DFT results

According to PBEsol, VCu3STe3 (R3m) has a hole effective mass mh* harmonically averaged over directions of 0.336 mₑ, a GH of 23.62 GPa, an E_VRH of 59.38 GPa, a second-order elastic constant C11 of 81.06 GPa, a second-order elastic constant C12 of 28.96 GPa and a second-order elastic constant C13 of 22.87 GPa.
At the r2SCAN+D4 level, Rb3CsBr4F4 (Amm2) shows a hole effective mass mh* harmonically averaged over directions of 2.300 mₑ and an excess enthalpy over a mechanical mixture of I4/mmm RbBrF and I4/mmm CsBrF of 6.743 meV atom⁻¹.
At the revTPSS level, LiAlS2 (I-42d) shows a hole effective mass mh* harmonically averaged over directions of 0.734 mₑ.
At the LDA level, a sheet of SnZrS4 (C2/m) (1 layer) shows a hole effective mass mh* harmonically averaged over directions of 0.416 mₑ.